When a pair made of Mg at the Al position and Ti at the Al position in wurtzite aluminium nitride [P6₃mc, #186] (charge -1, spin 1/2, about Cs symmetry, nucleus: Al with 4 N at 1.85 to 1.90 Å, 3.18 Å from the atom with the most spin, mean of 2 alike) is calculated with PBEsol on HSE06 geometries, the quadrupole coupling eQVzz/h of ²⁷Al is 2.16 MHz and the net spin on the atom (in its Voronoi cell) is 0.007 electrons.